DFT results

Q: What does LDA give for Co₃Cu (Cmmm, no. 65)?
A: The density of states within about 0.2 eV of the Fermi level is 1.156 states/eV per atom, the spin polarisation near the Fermi level is -67.68 % and the largest spin moment on one atom is 1.558 μB.

Task: estimate the GGA-PBE result for La₂RuAlO₆ (P4/mmm, no. 123) (external pressure of 4 GPa).
Answer: density of states within about 0.2 eV of the Fermi level 0.276 states/eV per atom

Task: estimate the SCAN result for TaTi3Si4 (Pmmm) (+0.8% uniaxial strain along [100]).
Answer: density of states within about 0.2 eV of the Fermi level 0.532 states/eV per atom

Task: estimate the LAK result for CaF2-type cobalt disilicide.
Answer: density of states within about 0.2 eV of the Fermi level 0.327 states/eV per atom and mean Fermi velocity 7.722 10⁵ m/s

Q: What does GGA-PBEsol give for Ta₄WN₅ (P-6m2, no. 187)?
A: The density of states within about 0.2 eV of the Fermi level is 0.234 states/eV per atom.

Task: estimate the LDA result for a two-dimensional crystal of HfVSe₂Te₂.
Answer: density of states within about 0.2 eV of the Fermi level 0.591 states/eV per atom, spin polarisation near the Fermi level 68.08 % and largest spin moment on one atom 1.266 μB

Task: estimate the GGA-PBEsol result for Nb2WMo2 (C2/m) (+2.4% uniaxial strain along [010], other dimensions held).
Answer: density of states within about 0.2 eV of the Fermi level 0.540 states/eV per atom, energy relative to the unstrained cell 9.518 meV/atom and uniaxial stress, positive in tension 8.334 GPa

Q: What does GGA-PBEsol give for CoCu₃In₄ (P3m1, no. 156)?
A: The density of states within about 0.2 eV of the Fermi level is 0.715 states/eV per atom, the spin polarisation near the Fermi level is -44.93 % and the largest spin moment on one atom is 1.275 μB.

Q: What does GGA-PBEsol give for B2 YZn (Pm-3m)?
A: The density of states within about 0.2 eV of the Fermi level is 1.140 states/eV per atom and the mean Fermi velocity is 2.916 10⁵ m/s.

Q: What does GGA-PBE give for NaHg₂ (Fd-3m, no. 227)?
A: The density of states within about 0.2 eV of the Fermi level is 0.357 states/eV per atom.

Q: What does PBE+D3 give for Au2Bi (P63/mmc)?
A: The density of states within about 0.2 eV of the Fermi level is 0.372 states/eV per atom.

Q: What does GGA-PBE give for Heusler LiAg₂In?
A: The density of states within about 0.2 eV of the Fermi level is 0.285 states/eV per atom, the mean Fermi velocity is 12.24 10⁵ m/s, the shear modulus (Hill average) is 17.78 GPa, the Young's modulus (Hill average) is 48.63 GPa, the elastic constant C11 is 68.20 GPa and the elastic constant C12 is 57.53 GPa.

Q: What does WC give for Li₃Au₅ (P3m1, no. 156)?
A: The density of states within about 0.2 eV of the Fermi level is 0.326 states/eV per atom.

Task: estimate the LAK result for vanadium trialuminide (VAl₃) (I4/mmm, no. 139) (in the TiAl₃ lattice).
Answer: density of states within about 0.2 eV of the Fermi level 0.166 states/eV per atom and mean Fermi velocity 2.216 10⁵ m/s

Q: What does r2SCAN+rVV10 give for MoVS₂Se₂ (P3m1, no. 156) (remark: doubtful: the average over energy may be far from the value at the Fermi level itself, and can even change the other way)?
A: The density of states within about 0.2 eV of the Fermi level is 0.132 states/eV per atom and the spin polarisation near the Fermi level is -47.98 %.

Q: What does GGA-PBEsol give for Hf₂Au (I4/mmm, no. 139)?
A: The density of states within about 0.2 eV of the Fermi level is 0.361 states/eV per atom and the mean Fermi velocity is 4.939 10⁵ m/s.

Task: estimate the GGA-PBE result for WNi2Al (Fm-3m).
Answer: density of states within about 0.2 eV of the Fermi level 0.667 states/eV per atom

Q: What does GGA-PBEsol give for ZrNb3C4 (R-3m)?
A: The density of states within about 0.2 eV of the Fermi level is 0.326 states/eV per atom.

Q: What does r²SCAN give for ZrTaGe₂ (R-3m, no. 166)?
A: The density of states within about 0.2 eV of the Fermi level is 0.513 states/eV per atom and the mean Fermi velocity is 4.674 10⁵ m/s.

Q: What does LAK give for β-Ni₃Sb (Fm-3m, no. 225)?
A: The density of states within about 0.2 eV of the Fermi level is 0.656 states/eV per atom and the mean Fermi velocity is 5.276 10⁵ m/s.

Task: estimate the GGA-PBE result for CuGeO₂ (Cmc2₁, no. 36) (-1% equibiaxial strain in (001)).
Answer: density of states within about 0.2 eV of the Fermi level 0.321 states/eV per atom, energy relative to the unstrained cell 1.843 meV/atom and mean in-plane stress, positive in tension -2.298 GPa

Q: What does GGA-PBEsol give for ZrTi₃Si₄ (Pm, no. 6)?
A: The density of states within about 0.2 eV of the Fermi level is 0.303 states/eV per atom.

Q: What does r²SCAN give for tetragonal molybdenum monoboride (+3% (100) biaxial strain, out-of-plane dimension fixed)?
A: The density of states within about 0.2 eV of the Fermi level is 0.354 states/eV per atom, the energy relative to the unstrained cell is 41.34 meV/atom and the mean in-plane stress, positive in tension is 20.00 GPa.

Task: estimate the GGA-PBE result for HfMoN₂ (P-6m2, no. 187) (strained +1.5% in shear between [11-20] and [1-100]).
Answer: density of states within about 0.2 eV of the Fermi level 0.423 states/eV per atom and mean Fermi velocity 4.909 10⁵ m/s